{"compound": "ScTiAl6", "space_group": "P4/mmm", "method": "r2SCAN", "phonon-limited resistivity at 300 K [μΩ cm]": 11}
{"compound": "orthorhombic PtPdAgIn", "space_group": "Pmmm, #47", "method": "PBEsol", "phonon-limited resistivity at 300 K [μΩ cm]": 8}
{"compound": "hexagonal Hf₄SbC₂As", "space_group": "P6̄m2, #187", "method": "PBEsol", "phonon-limited resistivity at 300 K [μΩ cm]": 35}
{"compound": "tetragonal Mg₂Sc₂Au₂AgZn", "space_group": "P4̄m2, #115", "method": "PBEsol", "phonon-limited resistivity at 300 K [μΩ cm]": 20}
{"compound": "monoclinic TaWRu₄Ir₂", "space_group": "C2/m, #12", "method": "r2SCAN", "phonon-limited resistivity at 300 K [μΩ cm]": 12}
{"compound": "WPtNi2", "space_group": "I-4m2", "method": "PBEsol", "phonon-limited resistivity at 300 K [μΩ cm]": 25}
{"compound": "trigonal Pt₂Au", "space_group": "P3̄m1, #164", "method": "r2SCAN", "phonon-limited resistivity at 300 K [μΩ cm]": 11}
{"compound": "Ti₂CdC MAX phase", "method": "PBEsol", "phonon-limited resistivity at 300 K [μΩ cm]": 17}
{"compound": "hexagonal Ti₄AuC₂S", "space_group": "P6̄m2, #187", "system": "using the V₄AuC₂S cell parameters", "method": "PBEsol", "phonon-limited resistivity at 300 K [μΩ cm]": 44}
{"compound": "tetragonal ZrPd₃", "space_group": "I4/mmm, #139", "system": "using the TaPd₃ cell parameters", "method": "PBEsol", "phonon-limited resistivity at 300 K [μΩ cm]": 9}
{"compound": "Nb2TiMo", "space_group": "Cmm2", "method": "PBEsol", "phonon-limited resistivity at 300 K [μΩ cm]": 34}
{"compound": "tetragonal MoPtNi₂", "space_group": "I4/mmm, #139", "method": "r2SCAN", "phonon-limited resistivity at 300 K [μΩ cm]": 18}
{"compound": "trigonal BaSrZn₂SiAl", "space_group": "P3m1, #156", "method": "r2SCAN", "phonon-limited resistivity at 300 K [μΩ cm]": 61}
{"compound": "cubic V₇Cu", "space_group": "Im3̄m, #229", "method": "PBEsol", "phonon-limited resistivity at 300 K [μΩ cm]": 36}
{"compound": "orthorhombic ScZr₂N", "space_group": "Cmmm, #65", "method": "r2SCAN", "phonon-limited resistivity at 300 K [μΩ cm]": 28}
{"compound": "tetragonal molybdenum diboride", "space_group": "I4₁/amd, #141", "system": "using the TaB₂ cell parameters", "method": "PBEsol", "remark": "doubtful", "phonon-limited resistivity at 300 K [μΩ cm]": 68, "experiment": "unstrained MoB2 (phase not stated): resistivity = 45 μΩ cm (293 K)"}